crystal; symmetry; theory; width of the energy range where the principal components of Re ε differ in sign [eV]; interband ε2 averaged over 800–2500 nm
intermetallic Ca₂NiCu₃Sn₄; P-4m2; r2SCAN meta-GGA; 0.00; 32